AuCu2Ag in P4/mmm
functional: r²SCAN+SOC
remark: doubtful: it includes the strain energy of another functional's geometry
enthalpy of mixing ΔH_mix from the Pm-3m end members AuCu3 and AuAg3: 59.52 meV per atom

Ag2CuAu in P4/mmm, #123
functional: WC
remark: doubtful: it includes the strain energy of another functional's geometry
enthalpy of mixing ΔH_mix from the Pm-3m end members AuCu3 and AuAg3: 54.83 meV per atom